In₇Te₁₀ (R32, no. 155) by r²SCAN → formation enthalpy -0.46 eV/atom
ScW₂Al₄ (I4/mmm, no. 139) by r²SCAN → length of lattice vector a 6.603 Å, cell length c 5.292 Å